Simulation summary

Q: What does SevenNet-l3i5 (machine-learned potential) give for Ga3NPAs (P3m1, #156)?
A: The shear modulus (Hill average) is 31.30 GPa, the Young's modulus (Hill average) is 82.58 GPa, the elastic constant C11 is 116.8 GPa, the elastic constant C12 is 60.53 GPa, the elastic constant C13 is 48.71 GPa and the elastic constant C33 is 135.3 GPa.

Task: estimate the SevenNet-l3i5 (machine-learned potential) result for Hf3NbN4 (Pm-3m).
Answer: shear modulus (Hill average) 101.5 GPa, Young's modulus (Hill average) 270.6 GPa, elastic constant C11 490.1 GPa, elastic constant C12 161.3 GPa, elastic constant C44 72.68 GPa and Poisson's ratio (Hill average) 0.334